* monoclinic HfO2, W-vacancy pair (W(Hf)–V(O)), charge +1, spin 1/2, on the O site with 4 Hf at a mean 2.20 Å, about C1 symmetry, nucleus: Hf with 6 O at 2.00 to 2.23 Å, 3.48 Å from the atom with the most spin: HSE06 (remark: hardly checked against measurements for such a metal; the isotropic part lacks core polarization) isotropic hyperfine coupling constant of ¹⁷⁷Hf -11.9 MHz, ¹⁷⁷Hf dipolar HFC A_dip (A∥ = A_iso + 2A_dip) -1.02 MHz